Task: estimate the DFT (PBEsol) result for Mo3Si2 (#127).
Answer: density of states within about 0.2 eV of the Fermi level 0.633 states/eV per atom, shear modulus (Hill average) 96.69 GPa, Young's modulus (Hill average) 256.2 GPa, elastic constant C11 333.9 GPa, elastic constant C12 220.7 GPa and elastic constant C13 192.0 GPa

Q: What does SevenNet-0 (machine-learned potential) give for YNiCu (Pmma) (remark: doubtful: it relaxed to a cell whose proportions differ from the given one's by over 8%)?
A: The formation energy is -0.3 eV per atom.